hexagonal Ir2B [P6_3/mmc, hexagonal] | DFT (r2SCAN) | unscreened plasma energy of free electrons 7.61 eV | least unscreened plasma energy over polarisations 6.19 eV | lowest plasmon 14.98 eV | plasmonic quality −ε1/ε2 at 633 nm 0.01 | sunlight absorbed by an opaque piece 33 % | daylight through a 10 nm film 18 %
Mg3Cu8Ga [R3m] | DFT (r2SCAN) | reflectance (450 nm) 63 % | reflectance (550 nm) 71 % | reflectance (633 nm) 69 % | reflectance (650 nm) 68 %